Simulation summary

| Formula | Symmetry | Functional | D_calc [g/cm^3] | Decomposition energy (negative if stable) [meV/atom] |
|---|---|---|---|---|
| Mn2TiO6 | Pnc2 | r2SCAN+U | 4.91 | 23 |